We ran r2SCAN on an extra Cl atom in amorphous Ta4N (mean over cells, at the most stable site) (remark: a most stable site has a host atom moved to another place, and a lower one may have been missed; a learned potential made the glass) and found that its distance from Cl to the nearest host atom is 2.44 Å and its coordination number of Cl is 5.7.